Calculated properties

CaMgS2 (R-3m); DFT (r2SCAN); electronic contribution to the dielectric constant from r2SCAN 4.82
tetragonal SrHfO3 (I4/mcm); DFT (r2SCAN); electronic contribution to the dielectric constant from r2SCAN 4.09